First-principles data

Q: What does r²SCAN give for an O atom (neighbours Ga at 1.81 Å (which has 4 O), In at 2.06 Å (5 O), In at 2.14 Å (5 O); 2.72 Å from the defect) at interstitial H (charge -1; as H on metal; nearest metals In at 1.8 Å, In at 2.0 Å, Ga at 3.0 Å, Ga at 3.0 Å and In at 3.1 Å) in InGaZnO4 with an amorphous structure (remark: such values missed their lab check; a learned potential made the glass; usually not the lowest form at this charge; includes a lasting rearrangement of the glass)?
A: The ¹⁷O quadrupole coupling C_Q (eQV_zz/h) is 6.10 MHz and the quadrupolar asymmetry parameter η_Q is 0.48.